At the DFT (PBEsol) level, rhombohedral Ta<sub>2</sub>Nb<sub>2</sub>C<sub>3</sub> (R3m) (4 + 4 superlattice) shows a ΔE<sub>f</sub> of -0.67 eV atom⁻¹.